Relaxed structures from a DFT study of these cases:
- an O vacancy with added F near the interface of SiO2 on the polar faces of 4H-SiC (model 3)
- an O vacancy near the interface of SiO2 on the polar faces of 4H-SiC (model 3)

They can include metastable forms and reference structures, such as a clean host or a free molecule. Learned potentials proposed many of the starting structures, and made any amorphous part.

A periodic cell (C91FH8O61Si119, net moment 1 μB), relaxed in r2SCAN:
280
Lattice="11.0972 0 0 -0.4268 11.089 0 -0.2774 0.1456 26.3739" pbc="T T T"
C 4.114 4.491 0.593
C 3.265 7.481 0.58
C 0.031 0.049 0.743
C 8.025 0.784 0.666
C 5.023 1.522 0.693
C 1.952 2.18 0.747
C 10.123 3.009 0.723
C 7.129 3.761 0.669
C 1.147 5.217 0.738
C 5.501 9.641 0.669
C 9.291 5.965 0.785
C 6.305 6.705 0.752
C 0.326 8.17 0.786
C 8.503 8.977 0.815
C 2.409 10.407 0.837
Si 3.709 2.748 1.229
Si 9.765 1.26 1.27
Si 6.731 2.024 1.304
Si 0.719 3.494 1.331
Si 8.843 4.24 1.315
Si 5.842 4.977 1.295
Si 2.859 5.735 1.258
Si 8.022 7.2 1.339
Si 5.004 7.937 1.293
Si 4.183 10.881 1.277
Si -0.111 6.453 1.362
Si 2.022 8.654 1.369
Si 10.222 9.443 1.402
Si 7.167 10.18 1.363
Si 1.618 0.541 1.616
C 9.725 1.273 3.196
C 6.723 2.019 3.194
C 3.718 2.758 3.16
C 0.743 3.496 3.225
C 8.85 4.234 3.211
C 5.854 4.977 3.187
C 2.88 5.728 3.172
C -0.102 6.457 3.247
C 8.012 7.214 3.225
C 5.004 7.939 3.192
C 7.16 10.161 3.236
C 4.165 10.886 3.194
C 2.035 8.664 3.257
C 10.172 9.423 3.28
C 1.61 0.541 3.406
Si 6.297 0.296 3.846
Si 8.435 2.507 3.834
Si 5.433 3.253 3.816
Si 2.455 3.999 3.825
Si 7.572 5.472 3.833
Si 4.58 6.213 3.827
Si 6.719 8.43 3.845
Si 3.34 1.046 3.883
Si 0.307 1.791 3.904
Si 10.561 4.734 3.857
Si 1.607 6.942 3.868
Si 9.722 7.694 3.877
Si 3.739 9.167 3.858
Si 0.763 9.884 3.943
Si 8.875 10.65 3.871
C 6.299 0.293 5.742
C 8.436 2.51 5.735
C 5.442 3.255 5.718
C 2.462 3.999 5.731
C 7.577 5.474 5.731
C 4.586 6.216 5.727
C 6.721 8.428 5.74
C 3.328 1.044 5.771
C 0.32 1.786 5.786
C 10.572 4.738 5.753
C 1.61 6.95 5.762
C 9.719 7.694 5.769
C 3.738 9.173 5.755
C 0.759 9.9 5.817
C 8.867 10.646 5.765
Si 5.866 4.983 6.349
Si 1.61 0.552 6.408
Si 9.713 1.284 6.386
Si 6.723 2.022 6.353
Si 3.741 2.772 6.371
Si 0.758 3.513 6.386
Si 8.863 4.242 6.358
Si 2.887 5.721 6.377
Si -0.096 6.464 6.391
Si 8.007 7.199 6.369
Si 5.014 7.937 6.372
Si 2.039 8.67 6.412
Si 10.142 9.414 6.415
Si 7.154 10.149 6.374
Si 4.169 10.893 6.387
C 6.723 2.019 8.237
C 8.873 4.248 8.24
C 5.866 4.986 8.236
C 1.607 0.554 8.306
C 9.719 1.281 8.264
C 3.736 2.772 8.253
C 0.765 3.513 8.277
C 2.885 5.726 8.268
C -0.089 6.475 8.282
C 8.015 7.203 8.254
C 5.014 7.938 8.261
C 2.034 8.678 8.302
C 10.146 9.419 8.309
C 7.157 10.143 8.265
C 4.161 10.892 8.271
Si 7.158 3.755 8.842
Si 10.991 0.058 8.937
Si 8.012 0.785 8.87
Si 5.006 1.536 8.881
Si 2.044 2.284 8.926
Si 10.15 3.006 8.88
Si 4.156 4.49 8.892
Si 1.183 5.239 8.919
Si 9.301 5.979 8.887
Si 6.308 6.714 8.872
Si 3.31 7.446 8.922
Si 8.442 8.916 8.925
Si 5.444 9.663 8.896
Si 2.458 10.402 8.931
Si 0.332 8.194 8.954
C 8.01 0.777 10.748
C 7.166 3.758 10.707
C 4.998 1.536 10.765
C 2.05 2.288 10.836
C 10.155 2.998 10.761
C 4.15 4.492 10.78
C 1.182 5.244 10.818
C 9.319 5.985 10.772
C 6.317 6.721 10.751
C 3.305 7.45 10.821
C 8.452 8.909 10.84
C 5.441 9.665 10.787
C 2.452 10.406 10.838
C -0.113 0.066 10.854
C 0.337 8.207 10.881
Si 6.723 2.027 11.296
Si 8.885 4.251 11.325
Si 5.875 4.99 11.314
Si 1.608 0.565 11.45
Si 9.674 1.303 11.432
Si 0.751 3.519 11.426
Si 8.023 7.16 11.442
Si 5.025 7.93 11.399
Si 7.156 10.147 11.398
Si 4.165 10.904 11.427
Si 3.769 2.784 11.486
Si 2.886 5.723 11.468
Si -0.085 6.471 11.479
Si 2.053 8.688 11.515
Si 10.146 9.434 11.52
C 6.724 2.006 13.107
C 8.918 4.264 13.149
C 5.864 4.999 13.13
C 0.736 3.524 13.314
C 5.038 7.907 13.272
C 7.143 10.133 13.275
C 4.168 10.905 13.331
C 1.599 0.591 13.359
C 9.637 1.319 13.391
C 3.806 2.794 13.439
C 2.894 5.726 13.366
C -0.063 6.473 13.398
C 8.029 7.119 13.368
C 2.078 8.707 13.472
C 10.146 9.457 13.484
Si 6.314 0.349 13.789
Si 0.277 1.825 13.768
Si 6.747 8.369 13.848
Si 8.278 2.677 13.874
Si 5.639 3.312 13.895
Si 10.541 4.743 13.918
Si 7.54 5.276 13.889
Si 4.634 6.16 13.858
Si 3.34 1.077 13.979
Si 9.717 7.672 14.026
Si 3.856 9.165 13.996
Si 8.78 10.668 14.004
Si 2.453 4.002 14.101
Si 1.653 6.951 14.065
Si 0.795 9.968 14.066
C 7.161 3.742 15.121
O 6.429 0.564 15.41
F 0.039 1.892 15.515
O 10.247 4.73 15.549
O 4.865 5.992 15.473
H 9.698 7.644 15.509
O 6.737 8.299 15.473
O 3.259 0.932 15.618
O 2.232 4.006 15.642
O 4.236 9.131 15.63
O 1.674 7.043 15.72
O 0.946 10.204 15.719
O 8.471 10.741 15.653
H 7.155 3.744 16.206
Si 5.574 8.739 16.513
Si 7.093 11.115 16.467
Si 2.3 0.122 16.626
Si 10.505 4.73 17.135
Si 4.763 6.038 17.075
Si -0.162 1.692 17.242
Si 1.844 6.51 17.246
O 6.31 9.959 17.302
O 1.314 1.133 17.488
O 7.891 1.223 17.478
O 5.303 7.514 17.523
O 0.757 5.406 17.63
O 3.272 5.894 17.597
O 10.528 3.174 17.656
O 5.582 4.838 17.777
O 2.743 10.54 17.795
O 9.373 5.574 17.95
O 1.676 7.697 18.356
Si 7.582 1.66 18.987
O 7.047 3.175 19.077
Si 5.708 4.086 19.198
Si 9.592 6.248 19.424
Si 2.583 10.491 19.408
O 10.443 7.639 19.475
O 4.459 3.127 19.587
O 6.516 0.658 19.692
Si 0.878 8.151 19.689
O 8.994 1.562 19.789
O 1.163 9.762 19.773
O 3.836 9.578 19.894
O 8.121 6.596 19.972
O 3.05 0.897 20.059
O 10.372 5.124 20.321
O 5.9 5.199 20.355
O 5.877 7.855 20.52
Si 3.833 2.156 20.736
Si 6.736 6.514 20.784
Si 4.767 8.911 21.038
O 1.347 7.589 21.151
Si 6.26 0.582 21.306
Si 9.042 1.665 21.403
O 5.01 1.533 21.665
O 2.907 3.034 21.721
O 9.403 3.164 21.833
Si 10.342 4.476 21.8
O 5.557 10.143 21.756
O 10.121 0.636 22.006
O 7.589 1.213 21.985
O 3.795 8.117 22.043
O 2.792 5.683 22.087
Si 2.453 7.257 22.288
O 0.687 4.129 22.415
O 7.095 6.351 22.36
Si 2.29 4.235 22.605
O 9.64 5.556 22.754
O 8.732 9.623 23.256
Si 8.251 5.978 23.417
Si 9.496 11.04 23.451
O 2.001 7.586 23.849
O -0.131 11.008 24.116
O 2.707 4.164 24.188
O 8.653 7.261 24.295
Si 8.048 8.725 24.419
O 9.023 0.824 24.461
O 7.782 4.887 24.485
O 6.442 8.606 24.518
O 5.281 4.136 24.599
O 7.127 2.417 24.659
O 4.061 6.396 24.747
O 3.951 9.103 24.678
O 5.955 11.092 24.659
Si 3.155 7.724 25.041
Si 3.908 4.812 25.095
Si 7.585 0.983 25.188
Si 6.757 3.87 25.19
Si 5.376 9.665 25.187
Si 0.818 0.386 25.563
O 1.357 1.962 25.699
O 8.537 9.421 25.786
O 1.743 10.543 25.785
H 4.753 1.65 25.968
H 9.88 3.178 25.999
H 0.815 5.357 26.013
H 6.047 6.851 26.031
H 9.048 6.125 26.07
H 0.048 8.328 26.062

A periodic cell (C91FH8O61Si119, charge +3), relaxed in r2SCAN:
280
Lattice="11.0972 0 0 -0.4268 11.089 0 -0.2774 0.1456 26.3739" pbc="T T T"
C 4.114 4.494 0.593
C 3.262 7.487 0.58
C 0.02 0.038 0.738
C 8.016 0.777 0.662
C 5.018 1.521 0.683
C 1.958 2.148 0.715
C 10.12 2.996 0.718
C 7.125 3.756 0.665
C 1.149 5.203 0.73
C 6.298 6.701 0.748
C 5.497 9.639 0.667
C 9.286 5.955 0.78
C 0.32 8.162 0.774
C 8.494 8.969 0.798
C 2.409 10.422 0.809
Si 3.714 2.759 1.226
Si 9.74 1.254 1.271
Si 6.727 2.025 1.298
Si 0.697 3.498 1.339
Si 8.828 4.236 1.313
Si 5.838 4.976 1.294
Si 2.857 5.737 1.26
Si 8.009 7.195 1.332
Si 4.998 7.938 1.292
Si 4.189 10.884 1.278
Si -0.124 6.445 1.359
Si 2.005 8.642 1.371
Si 10.202 9.43 1.4
Si 7.155 10.179 1.36
Si 1.577 0.529 1.629
C 9.719 1.262 3.195
C 6.716 2.01 3.191
C 3.709 2.75 3.154
C 0.741 3.482 3.219
C 8.846 4.223 3.208
C 5.849 4.97 3.187
C 2.874 5.723 3.171
C -0.105 6.447 3.241
C 8.006 7.204 3.22
C 4.999 7.931 3.191
C 7.156 10.15 3.234
C 4.158 10.88 3.193
C 2.029 8.663 3.251
C 10.165 9.413 3.275
C 1.602 0.531 3.408
Si 6.289 0.289 3.845
Si 8.422 2.499 3.836
Si 5.427 3.248 3.816
Si 2.451 3.995 3.828
Si 7.562 5.465 3.835
Si 4.574 6.208 3.829
Si 6.709 8.422 3.847
Si 3.335 1.04 3.883
Si 0.291 1.784 3.911
Si 10.548 4.729 3.86
Si 1.599 6.934 3.869
Si 9.709 7.684 3.878
Si 3.734 9.161 3.858
Si 8.862 10.641 3.874
Si 0.75 9.873 3.951
C 6.292 0.28 5.739
C 8.428 2.499 5.734
C 5.433 3.243 5.716
C 2.454 3.989 5.731
C 7.569 5.462 5.731
C 4.578 6.204 5.726
C 6.713 8.414 5.742
C 3.32 1.033 5.769
C 0.312 1.776 5.787
C 10.565 4.727 5.75
C 1.603 6.941 5.76
C 9.711 7.682 5.767
C 3.731 9.161 5.753
C 0.751 9.889 5.82
C 8.86 10.634 5.765
Si 1.605 0.539 6.412
Si 9.704 1.27 6.39
Si 6.716 2.006 6.354
Si 3.735 2.759 6.373
Si 0.752 3.501 6.391
Si 8.856 4.229 6.361
Si 5.859 4.97 6.353
Si 2.883 5.708 6.379
Si -0.101 6.452 6.394
Si 8 7.186 6.374
Si 5.007 7.922 6.376
Si 2.036 8.656 6.416
Si 10.136 9.4 6.421
Si 7.148 10.134 6.377
Si 4.164 10.879 6.387
C 6.712 2.005 8.236
C 8.863 4.236 8.242
C 5.853 4.973 8.239
C 1.596 0.542 8.305
C 9.707 1.267 8.265
C 3.725 2.76 8.255
C 0.753 3.501 8.28
C 2.873 5.713 8.27
C -0.099 6.463 8.283
C 8.004 7.19 8.256
C 5 7.921 8.264
C 2.027 8.663 8.304
C 10.135 9.406 8.31
C 7.147 10.128 8.265
C 4.153 10.879 8.27
Si 7.148 3.739 8.844
Si 8.001 0.767 8.874
Si 4.997 1.521 8.882
Si 2.035 2.269 8.928
Si 10.139 2.99 8.884
Si 4.146 4.475 8.897
Si 1.174 5.226 8.923
Si 9.292 5.967 8.892
Si 6.301 6.698 8.879
Si 3.301 7.424 8.934
Si 8.435 8.901 8.933
Si 5.437 9.642 8.897
Si 2.452 10.387 8.928
Si 10.555 11.132 8.942
Si 0.323 8.182 8.957
C 7.993 0.757 10.75
C 7.15 3.743 10.706
C 4.985 1.522 10.766
C 2.035 2.277 10.839
C 10.138 2.981 10.766
C 4.134 4.478 10.79
C 1.166 5.231 10.826
C 9.307 5.972 10.776
C 6.307 6.704 10.756
C 3.288 7.421 10.843
C 8.444 8.893 10.845
C 5.432 9.638 10.781
C 2.446 10.393 10.826
C 0.326 8.198 10.876
C 10.546 11.141 10.855
Si 6.709 2.014 11.301
Si 8.862 4.24 11.323
Si 5.862 4.977 11.323
Si 1.599 0.546 11.443
Si 9.652 1.282 11.436
Si 0.728 3.51 11.415
Si 5.012 7.909 11.41
Si 7.141 10.125 11.407
Si 4.162 10.881 11.41
Si 3.754 2.77 11.48
Si 2.863 5.694 11.491
Si -0.101 6.47 11.48
Si 8.009 7.149 11.455
Si 2.038 8.684 11.51
Si 10.134 9.422 11.532
C 6.709 1.99 13.111
C 8.892 4.247 13.143
C 5.846 4.979 13.137
C 1.599 0.579 13.349
C 0.699 3.51 13.32
C 5.017 7.874 13.281
C 7.131 10.103 13.279
C 4.182 10.876 13.293
C 9.611 1.295 13.393
C -0.074 6.478 13.398
C 8.015 7.103 13.381
C 2.071 8.713 13.444
C 3.786 2.772 13.464
C 2.855 5.669 13.455
C 10.142 9.448 13.493
Si 0.244 1.782 13.738
Si 6.315 0.327 13.799
Si 3.365 1.017 13.942
Si 8.261 2.661 13.887
Si 5.643 3.298 13.913
Si 10.488 4.763 13.9
Si 7.521 5.265 13.902
Si 4.628 6.135 13.891
Si 6.726 8.346 13.872
Si 2.396 3.913 14.04
Si 9.7 7.672 14.041
Si 3.846 9.153 13.989
Si 8.763 10.64 14.027
Si 1.636 6.989 14.062
Si 0.79 9.966 14.083
C 7.152 3.732 15.132
O 6.441 0.553 15.409
F 0.08 1.885 15.478
O 10.193 4.786 15.528
O 4.857 5.929 15.494
H 9.691 7.638 15.523
O 6.689 8.252 15.493
O 3.402 0.842 15.566
O 4.21 9.145 15.617
O 2.032 3.596 15.687
O 1.743 7.188 15.693
O 0.985 10.237 15.723
O 8.456 10.686 15.656
H 7.15 3.73 16.217
Si 5.534 8.743 16.526
Si 7.099 11.102 16.486
Si 2.403 0.116 16.609
Si 1.079 2.7 16.636
Si 10.474 4.883 17.119
Si 4.709 6.035 17.098
Si 1.854 6.732 17.249
O 1.629 1.387 17.318
O 6.286 9.95 17.303
O 7.914 1.206 17.478
O -0.062 3.386 17.504
O 0.608 5.794 17.504
O 3.167 5.842 17.482
O 5.186 7.529 17.528
O 5.512 4.853 17.817
O 2.719 10.515 17.834
O 9.297 5.497 18.027
O 1.806 7.829 18.426
Si 7.601 1.662 18.982
O 7.033 3.171 19.025
Si 5.716 4.087 19.229
O 10.493 7.627 19.427
Si 9.602 6.258 19.468
Si 2.574 10.513 19.457
O 4.454 3.152 19.625
O 6.538 0.662 19.7
Si 0.89 8.202 19.73
O 9.001 1.613 19.794
O 1.144 9.812 19.841
O 3.826 9.601 19.937
O 8.155 6.656 20.032
O 3.051 0.929 20.066
O 10.402 5.141 20.347
O 5.96 5.195 20.375
O 5.859 7.85 20.524
Si 3.845 2.163 20.771
Si 6.749 6.536 20.811
Si 4.769 8.919 21.062
O 1.34 7.602 21.175
Si 6.281 0.58 21.312
Si 9.048 1.687 21.402
O 5.027 1.526 21.679
O 2.921 3.032 21.766
Si 10.347 4.482 21.824
O 5.578 10.141 21.775
O 9.397 3.181 21.863
O 10.134 0.656 22.007
O 7.608 1.208 22.002
O 2.792 5.686 22.103
O 3.797 8.123 22.073
Si 2.454 7.26 22.297
O 0.686 4.127 22.447
O 7.092 6.384 22.393
Si 2.287 4.239 22.62
O 9.647 5.574 22.769
O 8.718 9.623 23.25
Si 8.258 5.992 23.427
Si 9.487 11.038 23.428
O 1.996 7.579 23.867
O -0.136 10.979 24.112
O 2.693 4.178 24.214
O 8.66 7.265 24.328
Si 8.043 8.724 24.41
O 9.042 0.81 24.481
O 7.787 4.901 24.502
O 6.436 8.604 24.53
O 5.278 4.126 24.602
O 7.144 2.421 24.659
O 3.935 9.119 24.693
O 5.952 11.098 24.661
O 4.082 6.404 24.764
Si 3.16 7.723 25.028
Si 3.912 4.817 25.085
Si 7.59 0.981 25.17
Si 6.761 3.873 25.174
Si 5.372 9.67 25.173
Si 0.781 0.369 25.549
O 1.383 1.941 25.716
O 8.53 9.426 25.787
O 1.762 10.596 25.797
H 4.75 1.648 25.958
H 9.874 3.168 25.993
H 0.819 5.339 26.005
H 6.04 6.847 26.026
H 0.036 8.316 26.049
H 9.038 6.12 26.064

A periodic cell (C91FH8O61Si119, net moment 1 μB), relaxed in r2SCAN:
280
Lattice="11.0972 0 0 -0.4268 11.089 0 -0.2774 0.1456 26.3739" pbc="T T T"
C 4.127 4.504 0.597
C 3.275 7.491 0.578
C 0.041 0.061 0.738
C 8.033 0.795 0.664
C 5.034 1.534 0.691
C 1.963 2.192 0.742
C 10.134 3.02 0.718
C 7.14 3.773 0.665
C 1.158 5.229 0.735
C 6.315 6.717 0.748
C 5.508 9.652 0.665
C 9.302 5.975 0.781
C 0.337 8.182 0.781
C 8.512 8.99 0.812
C 2.419 10.419 0.831
Si 3.721 2.76 1.226
Si 9.775 1.271 1.264
Si 6.742 2.037 1.301
Si 0.731 3.506 1.326
Si 8.853 4.251 1.31
Si 5.854 4.989 1.294
Si 2.87 5.747 1.256
Si 8.033 7.211 1.333
Si 5.014 7.948 1.289
Si 4.193 10.893 1.273
Si -0.1 6.465 1.356
Si 2.033 8.666 1.363
Si 10.232 9.454 1.396
Si 7.175 10.191 1.36
Si 1.629 0.552 1.61
C 9.737 1.285 3.191
C 6.735 2.031 3.192
C 3.731 2.769 3.157
C 0.755 3.506 3.221
C 8.862 4.245 3.206
C 5.867 4.988 3.186
C 2.892 5.738 3.17
C -0.09 6.467 3.241
C 8.023 7.225 3.22
C 5.017 7.949 3.188
C 7.172 10.172 3.233
C 4.177 10.897 3.189
C 2.048 8.674 3.251
C 10.184 9.434 3.274
C 1.622 0.552 3.4
Si 6.309 0.308 3.842
Si 8.448 2.518 3.83
Si 5.446 3.264 3.813
Si 2.467 4.008 3.821
Si 7.585 5.483 3.829
Si 4.593 6.224 3.823
Si 6.732 8.441 3.84
Si 3.353 1.056 3.877
Si 0.319 1.801 3.899
Si 10.573 4.744 3.852
Si 1.619 6.952 3.862
Si 9.734 7.704 3.868
Si 3.752 9.179 3.852
Si 0.776 9.895 3.935
Si 8.887 10.662 3.864
C 6.314 0.305 5.738
C 8.449 2.52 5.732
C 5.456 3.264 5.716
C 2.475 4.007 5.728
C 10.584 4.747 5.748
C 7.59 5.484 5.727
C 4.6 6.226 5.722
C 6.735 8.439 5.737
C 3.753 9.186 5.749
C 3.343 1.054 5.764
C 0.332 1.795 5.781
C 1.623 6.96 5.755
C 9.732 7.703 5.758
C 0.774 9.91 5.808
C 8.881 10.658 5.758
Si 5.88 4.992 6.345
Si 1.627 0.562 6.398
Si 9.725 1.294 6.384
Si 6.738 2.031 6.352
Si 3.756 2.78 6.368
Si 0.77 3.521 6.381
Si 8.876 4.252 6.354
Si 2.9 5.73 6.366
Si -0.085 6.473 6.381
Si 8.022 7.209 6.361
Si 5.027 7.948 6.364
Si 2.055 8.68 6.402
Si 10.156 9.423 6.401
Si 7.17 10.161 6.37
Si 4.186 10.906 6.383
C 6.741 2.029 8.24
C 8.884 4.255 8.238
C 5.879 4.994 8.234
C 8.032 7.213 8.246
C 1.629 0.563 8.29
C 9.734 1.29 8.265
C 3.754 2.777 8.254
C 0.776 3.52 8.272
C 2.898 5.735 8.254
C -0.079 6.483 8.273
C 5.026 7.948 8.251
C 2.054 8.687 8.29
C 10.162 9.428 8.289
C 7.175 10.157 8.262
C 4.183 10.908 8.271
Si 7.172 3.761 8.845
Si -0.081 0.062 8.917
Si 8.026 0.798 8.883
Si 5.032 1.55 8.892
Si 2.058 2.291 8.919
Si 10.16 3.016 8.882
Si 4.164 4.498 8.879
Si 1.196 5.248 8.903
Si 9.311 5.983 8.883
Si 6.323 6.728 8.857
Si 3.324 7.449 8.912
Si 0.348 8.206 8.932
Si 8.46 8.927 8.914
Si 5.464 9.671 8.887
Si 2.48 10.413 8.92
C 7.171 3.769 10.715
C 6.331 6.738 10.728
C -0.071 0.061 10.815
C 8.032 0.795 10.771
C 5.034 1.554 10.794
C 2.063 2.3 10.831
C 10.157 3.008 10.768
C 4.15 4.5 10.766
C 1.188 5.254 10.796
C 9.324 5.982 10.776
C 3.318 7.444 10.819
C 0.358 8.22 10.846
C 8.473 8.92 10.826
C 5.466 9.669 10.772
C 2.484 10.418 10.82
Si 5.873 5.013 11.278
Si 1.633 0.572 11.448
Si 9.741 1.282 11.416
Si 6.757 2.053 11.358
Si 0.751 3.531 11.411
Si 8.876 4.252 11.351
Si -0.072 6.493 11.44
Si 8.033 7.175 11.426
Si 5.039 7.938 11.384
Si 7.177 10.155 11.397
Si 4.199 10.906 11.41
Si 3.778 2.796 11.476
Si 2.88 5.716 11.461
Si 2.072 8.7 11.487
Si 10.172 9.443 11.495
C 5.835 5.041 13.073
C 6.786 2.058 13.223
C 8.875 4.242 13.212
C 1.654 0.592 13.333
C 9.736 1.261 13.318
C 0.716 3.557 13.28
C -0.059 6.514 13.334
C 8.034 7.13 13.347
C 5.041 7.915 13.255
C 7.166 10.134 13.273
C 4.227 10.906 13.296
C 2.864 5.7 13.416
C 2.104 8.716 13.428
C 10.178 9.46 13.447
C 3.813 2.803 13.457
Si 6.353 0.352 13.825
Si 8.486 2.532 13.82
Si 6.753 8.372 13.841
Si 3.393 1.036 13.94
Si 5.637 3.396 13.914
Si 10.519 4.81 13.87
Si 7.486 5.328 13.882
Si 4.618 6.184 13.85
Si 0.329 1.829 13.951
Si 2.398 3.945 14.026
Si 1.635 6.992 14.031
Si 9.728 7.697 13.994
Si 3.874 9.18 13.975
Si 0.827 9.978 14.031
Si 8.821 10.654 13.992
C 6.736 4.226 15.256
O 6.461 0.522 15.443
F 8.644 2.507 15.418
O 10.215 5.031 15.473
O 4.759 6.026 15.476
H 9.718 7.689 15.474
O 6.715 8.241 15.464
O 3.414 0.819 15.563
O 2.021 3.618 15.637
O 4.241 9.146 15.61
O 8.505 10.681 15.631
O 1.647 7.092 15.684
O 1.008 10.155 15.676
Si 0.843 2.522 16.164
H 6.96 4.036 16.295
Si 5.572 8.74 16.501
Si 7.159 11.084 16.481
Si 2.333 0.123 16.552
Si 10.475 4.802 17.045
O 1.416 1.338 17.108
Si 4.682 6.075 17.083
O -0.25 3.233 17.15
Si 1.784 6.651 17.24
O 6.355 9.915 17.296
O 7.955 1.132 17.539
O 3.164 5.898 17.525
O 5.226 7.54 17.525
O 0.651 5.596 17.594
O 5.456 4.88 17.826
O 2.629 10.569 17.827
O 9.312 5.429 17.992
O 1.691 7.805 18.371
Si 7.582 1.664 18.989
O 6.972 3.16 18.974
Si 5.662 4.078 19.212
Si 9.578 6.178 19.432
O 10.445 7.567 19.447
Si 2.517 10.503 19.438
O 4.413 3.131 19.625
O 6.517 0.669 19.713
Si 0.843 8.162 19.715
O 8.958 1.681 19.843
O 1.106 9.772 19.844
O 3.79 9.59 19.896
O 8.114 6.579 19.971
O 2.999 0.905 20.091
O 10.355 5.069 20.345
O 5.916 5.165 20.384
O 5.841 7.833 20.496
Si 3.801 2.147 20.771
Si 6.725 6.509 20.784
Si 4.741 8.906 21.018
O 1.32 7.568 21.159
Si 6.247 0.574 21.319
Si 9.006 1.701 21.448
O 4.985 1.512 21.68
O 5.543 10.126 21.743
O 2.887 3.023 21.769
Si 10.323 4.472 21.846
O 10.105 0.664 22.01
O 7.564 1.201 22.026
O 9.356 3.184 21.952
O 3.774 8.109 22.029
O 2.773 5.674 22.099
Si 2.437 7.25 22.292
O 7.092 6.385 22.362
O 0.667 4.126 22.464
Si 2.272 4.232 22.638
O 9.644 5.606 22.755
O 8.741 9.634 23.255
Si 8.248 6.005 23.418
Si 9.5 11.055 23.448
O 2 7.589 23.856
O -0.123 11.022 24.108
O 2.702 4.178 24.217
O 8.647 7.278 24.311
Si 8.051 8.745 24.419
O 9.031 0.829 24.471
O 7.782 4.902 24.476
O 6.445 8.625 24.515
O 5.284 4.142 24.599
O 7.139 2.431 24.659
O 4.071 6.407 24.744
O 3.954 9.114 24.673
O 5.954 11.11 24.659
Si 3.161 7.733 25.038
Si 3.917 4.825 25.101
Si 7.59 0.994 25.186
Si 6.763 3.883 25.185
Si 5.377 9.68 25.183
Si 0.826 0.397 25.556
O 1.367 1.972 25.695
O 8.541 9.442 25.785
O 1.75 10.554 25.779
H 4.766 1.664 25.966
H 9.891 3.189 25.994
H 0.828 5.368 26.009
H 6.056 6.861 26.027
H 9.059 6.136 26.066
H 0.06 8.342 26.057
